Computed values

WC gives YTlSTe (R3m) a harmonic average of the effective mass of holes over crystal directions of 0.323 m_e.
LAK gives BaInGeH (P3m1) a harmonic average of the effective mass of holes over crystal directions of 0.115 m_e.
mBJ predicts that trigonal MgCd2Zn5S8 (P3m1) has a harmonic average of the effective mass of holes over crystal directions of 0.895 m_e.
LDA predicts that monoclinic Rb2OsO2F4 (C2/m) (remark: doubtful) has a harmonic average of the effective mass of holes over crystal directions of 8.987 m_e.
r²SCAN predicts that monoclinic Rb2Li2PtO4 (C2/m) (remark: doubtful) has a harmonic average of the effective mass of holes over crystal directions of 2.983 m_e.
PBEsol predicts that Ba2TiPdO6 (Fm-3m) (remark: doubtful) has a harmonic average of the effective mass of holes over crystal directions of 2.707 m_e.
PBEsol gives monoclinic BaSr3CaO5 (Cm) (remark: doubtful) a harmonic average of the effective mass of holes over crystal directions of 0.877 m_e.
PBEsol gives hexagonal AuCuAl2O4 (P-6m2) a harmonic average of the effective mass of holes over crystal directions of 0.428 m_e, a Voigt–Reuss–Hill shear modulus of 78.72 GPa, a VRH-averaged elastic modulus E of 207.3 GPa, an elastic modulus C11 of 311.2 GPa and an elastic modulus C12 of 90.68 GPa.
PBEsol predicts that Pb2BiNbO6 (C2/m) has a harmonic average of the effective mass of holes over crystal directions of 0.486 m_e, a Voigt–Reuss–Hill shear modulus of 34.09 GPa, a VRH-averaged elastic modulus E of 93.55 GPa, a polycrystalline Poisson's ratio ν (Hill average) of 0.372 and a polycrystalline longitudinal elastic wave velocity vl of 4.292 km s⁻¹.
PBEsol predicts that trigonal Ga3Al3P4As2 (P3m1) has a harmonic average of the effective mass of holes over crystal directions of 0.251 m_e, a Voigt–Reuss–Hill shear modulus of 46.27 GPa, a VRH-averaged elastic modulus E of 116.4 GPa, an elastic modulus C11 of 150.2 GPa and an elastic modulus C12 of 49.26 GPa.
vdW-DF2 predicts that triclinic LiCuInAlTe2S2 (P1) has a harmonic average of the effective mass of holes over crystal directions of 0.395 m_e and a ΔE_mix vs. I-4 LiCuInAlTe4 and I-4 LiCuInAlS4 of 29.50 meV per atom.
PBEsol gives SrCaZn2Te2O10 (C2) a harmonic average of the effective mass of holes over crystal directions of 1.969 m_e and a highest phonon frequency at q = 0 for the cell used in the calculation of 758.2 cm-1.
r²SCAN gives VPb2Br6 (C2/m) a harmonic average of the effective mass of holes over crystal directions of 1.800 m_e and a largest local spin magnetic moment μ_spin of 2.649 μB.
optB86b-vdW predicts that monoclinic Ga2Al2Te3Se3 (Cm) has a harmonic average of the effective mass of holes over crystal directions of 0.352 m_e.
PBEsol predicts that monoclinic KAgZn3S2O2 (Cm) (remark: doubtful) has a harmonic average of the effective mass of holes over crystal directions of 1.091 m_e.
r2SCAN+rVV10 predicts that tetragonal In4AlP4As (I-4m2) has a harmonic average of the effective mass of holes over crystal directions of 0.200 m_e.
PBEsol predicts that trigonal RbSnAs (P3m1) has a harmonic average of the effective mass of holes over crystal directions of 0.282 m_e, a Voigt–Reuss–Hill shear modulus of 15.01 GPa, a VRH-averaged elastic modulus E of 37.99 GPa, an elastic modulus C11 of 56.38 GPa and an elastic modulus C12 of 15.92 GPa.
r²SCAN predicts that monoclinic Zn3CdO2Se2 (C2) has a harmonic average of the effective mass of holes over crystal directions of 1.901 m_e and a highest phonon frequency at q = 0 for the cell used in the calculation of 460.8 cm-1.
r2SCAN+rVV10 gives rhombohedral BaSr2Mn2O8 (R3m) (remark: doubtful) a harmonic average of the effective mass of holes over crystal directions of 2.557 m_e.
PBEsol gives MgZn2O3 (P3m1) (remark: doubtful) a harmonic average of the effective mass of holes over crystal directions of 0.611 m_e.
r2SCAN+rVV10 predicts that Li2Cd2BrCl5 (P1) (remark: doubtful) has a harmonic average of the effective mass of holes over crystal directions of 2.061 m_e.
r²SCAN gives orthorhombic ScSn2TaO6 (Amm2) a harmonic average of the effective mass of holes over crystal directions of 0.601 m_e, a Voigt–Reuss–Hill shear modulus of 41.13 GPa, a VRH-averaged elastic modulus E of 109.5 GPa, a polycrystalline Poisson's ratio ν (Hill average) of 0.331 and a polycrystalline longitudinal elastic wave velocity vl of 4.934 km s⁻¹.
r²SCAN predicts that monoclinic Cu2CdGeS3Te (Cm) has a harmonic average of the effective mass of holes over crystal directions of 0.331 m_e.
r²SCAN predicts that orthorhombic FrLiZnTeSe (C2221) has a harmonic average of the effective mass of holes over crystal directions of 0.540 m_e.
MVS predicts that tetragonal MgAg2GeS4 (P-42m) has a harmonic average of the effective mass of holes over crystal directions of 1.480 m_e.
r²SCAN predicts that SrP4 (P21/c) has a harmonic average of the effective mass of holes over crystal directions of 0.461 m_e.
HLE16 predicts that Au4Se4IBr3 (P1) (remark: doubtful) has a harmonic average of the effective mass of holes over crystal directions of 2.174 m_e.
r²SCAN gives tetragonal Pb5SSe2Te2 (I4mm) a harmonic average of the effective mass of holes over crystal directions of 0.228 m_e.
TASK predicts that tetragonal K2MoF5 (P4/mmm) (remark: not the ground state; doubtful) has a harmonic average of the effective mass of holes over crystal directions of 2.789 m_e.
rev-vdW-DF2 predicts that monoclinic Y3Tl3S3TeSe2 (Cm) has a harmonic average of the effective mass of holes over crystal directions of 0.324 m_e.
PBEsol predicts that rhombohedral KLiSe6At2 (R3) has a harmonic average of the effective mass of holes over crystal directions of 0.496 m_e.
PBEsol predicts that Sn2TaSb3O12 (P1) has a harmonic average of the effective mass of holes over crystal directions of 1.525 m_e, a Voigt–Reuss–Hill shear modulus of 66.11 GPa, a VRH-averaged elastic modulus E of 163.9 GPa, a highest phonon frequency at q = 0 for the cell used in the calculation of 869.3 cm-1, a ΔE_mix vs. C2/c SnSb2O6 and C2/c SnTa2O6 of -11.44 meV per atom and a polycrystalline Poisson's ratio ν (Hill average) of 0.239.